Calculated properties

Compound  Symmetry  Functional  Remark  Result
Ba11Ta6S26  P1  r2SCAN+rVV10  -  elastic tensor component C44 11.1 GPa; elastic tensor component C55 11.0 GPa; elastic tensor component C66 20.3 GPa; elastic tensor component C14 1.2 GPa; elastic tensor component C15 2.2 GPa; elastic tensor component C16 -1.5 GPa
La7Ru2Sn2  Imm2  r2SCAN meta-GGA  -  net μ_spin (SOC) 1.30 μB per formula unit
NaMnBr2Cl  Cmcm  r2SCAN+U+rVV10  -  avg. Bader vol. (Na) 9.8 Å^3; avg. Bader vol. (Mn) 12.0 Å^3; avg. Bader vol. (Br) 34.4 Å^3; avg. Bader vol. (Cl) 29.3 Å^3
Np2O(PO4)2  Cmce  r2SCAN meta-GGA  -  DOS effective mass m_d* of the conduction band 6.2 m₀; conduction-band effective DOS at 300 K 3.8e+20 cm⁻³; energy of the next same-spin conduction band above the lowest conduction band 0.00 eV; E_CBM(opposite spin) − E_CBM 0.81 eV; m_h* 8.3 m₀; m*_DOS,h 12 m₀
AlSb2Se2Cl4  P-1  r2SCAN+rVV10  -  calculated minimum direct energy gap 1.44 eV; calculated electronic band gap E_g with SOC included 1.21 eV
VMo4  R-3m  r2SCAN meta-GGA  -  bare plasma frequency ω_pl 7.02 eV; v_F,rms 7.63 ×10⁵ m/s; ρ_0λ product 7.99 ×10⁻¹⁶ Ω m²; ω_p,min 6.94 eV; maximum plasma frequency 7.06 eV; ρλ along the most favorable axis 7.74 ×10⁻¹⁶ Ω m²
NaAlH4  I41/a  HSE06 hybrid DFT  -  calculated minimum direct energy gap 5.96 eV; calculated electronic band gap E_g with SOC included 5.81 eV
K2TlPaS4  P2/m  r2SCAN+rVV10  -  avg. Bader vol. (K) 22.0 Å^3; avg. Bader vol. (Tl) 30.4 Å^3; avg. Bader vol. (Pa) 19.4 Å^3; avg. Bader vol. (S) 33.1 Å^3
Na2Sr2MoO6  C2/m  r2SCAN with spin–orbit coupling  -  SOC-induced valence-band spin splitting 0.00 meV; valence-band spin-splitting coefficient α 0.00 eV Å; conduction-band spin splitting 0.00 meV; spin-splitting strength α in the conduction band 0.00 eV Å
Sr4Bi4Mn2Nb4O23  C2/m  r2SCAN+U  -  formation energy per atom -2.58 eV atom⁻¹
Pd4Ge  P-1  r2SCAN meta-GGA  metallic, and in good metals electrons carry most of the heat  Pugh's ductility index (B/G) 4.54; longitudinal acoustic velocity 4.37 km/s; transverse sound velocity 1.81 km/s; average elastic wave velocity v_m 2.04 km/s; characteristic Debye temperature Θ 247 K; glass limit of κ_lat 0.73 W/(m K)
HfVRh6  P4/mmm  r2SCAN meta-GGA  -  principal EFG component V_zz at the Hf site 0.73 ×10²¹ V/m²; η of the EFG at Hf 0.00; magnitude of C_Q(Hf) 59.5 MHz; Hf NQR frequency ν_NQR (highest line) 12.7 MHz; principal EFG component V_zz at the V site 0.45 ×10²¹ V/m²; η of the EFG at V 0.00
Cr3MnRh4  I4/mmm  r2SCAN meta-GGA  -  net magnetization 0.00 Bohr magnetons per atom
YMg2Pd5  I4/mmm  r2SCAN meta-GGA  -  Im ε_inter at ħω = 0.5 eV 74; Im ε_inter at ħω = 0.75 eV 47; Im ε_inter at ħω = 1 eV 21; Im ε_inter at ħω = 1.25 eV 17; Im ε_inter at ħω = 1.5 eV 17; Im ε_inter at ħω = 2 eV 16
Nb14FePt  P4/mmm  r2SCAN meta-GGA  -  shear modulus 61.2 GPa; Young's modulus 165 GPa; Poisson coefficient 0.35; D_calc 9.28 g/cm^3; hydrostatic bulk modulus 182 GPa; universal anisotropy index (5G_V/G_R + K_V/K_R − 6) 0.21
LaAg2Bi2  Cmcm  r2SCAN+rVV10  -  shear modulus 30.0 GPa; Young's modulus 78.1 GPa; Poisson coefficient 0.30; D_calc 9.93 g/cm^3; hydrostatic bulk modulus 64.5 GPa; universal anisotropy index (5G_V/G_R + K_V/K_R − 6) 0.30